Within PBE+SOC, ordered AgIn₀.₅Ga₀.₅ [P4/mmm] (on the lattice of Ag2InSn) is found to have a density of states within about 0.2 eV of the Fermi level of 0.364 states/eV per atom and a mean Fermi velocity of 11.05 10⁵ m/s.
intermetallic W₅Ti₃ [R32] was studied in r2SCAN, where its density of states within about 0.2 eV of the Fermi level equals 1.002 states/eV per atom, its shear modulus (Hill average) equals 44.80 GPa, its Young's modulus (Hill average) equals 126.2 GPa, its elastic constant C11 equals 284.6 GPa, its elastic constant C12 equals 202.5 GPa and its elastic constant C13 equals 203.5 GPa.
RuO2 [P42/mnm] was studied in WC, where its density of states within about 0.2 eV of the Fermi level equals 0.563 states/eV per atom.
Within PBEsol, intermetallic NbCu₃ [Pm-3m] is found to have a density of states within about 0.2 eV of the Fermi level of 1.723 states/eV per atom and a mean Fermi velocity of 2.037 10⁵ m/s.
MoP (molybdenum phosphide) [P-6m2] (+1.5% biaxial strain in the (10-10) plane) was studied in vdW-DF, where its density of states within about 0.2 eV of the Fermi level equals 0.439 states/eV per atom, its mean Fermi velocity equals 5.569 10⁵ m/s, its Drude plasma energy (mean over directions) equals 5.057 eV, its resistivity times mean free path, ρλ (mean over directions) equals 11.77 10⁻¹⁶ Ω m², its energy relative to the unstrained cell equals 8.487 meV/atom and its mean in-plane stress, positive in tension equals 5.820 GPa.
Within WC, LaRu2P2 [I4/mmm] is found to have a density of states within about 0.2 eV of the Fermi level of 0.495 states/eV per atom.
Ti2VC2N [I4mm] was studied in r2SCAN, where its density of states within about 0.2 eV of the Fermi level equals 0.417 states/eV per atom, its shear modulus (Hill average) equals 211.9 GPa, its Young's modulus (Hill average) equals 511.2 GPa, its elastic constant C11 equals 581.9 GPa, its elastic constant C12 equals 171.7 GPa and its elastic constant C13 equals 138.8 GPa.
Within rev-vdW-DF2, AlB2-type TaB₂ [P6/mmm] is found to have a density of states within about 0.2 eV of the Fermi level of 0.339 states/eV per atom and a mean Fermi velocity of 8.632 10⁵ m/s.